Task: estimate the DFT-PBEsol result for randomly distributed Si vacancies in dicobalt silicide (Pnma) (defect site fraction 6.2/100 overall, 19% on Si sites, spin-polarized with FM initial guess) (remark: not fully relaxed).
Answer: typical d$_{NN}$(Si–Si) 3.01 Å, typical separation of Si from its nearest Co neighbour 2.25 Å and typical d$_{NN}$(Co–Co) 2.41 Å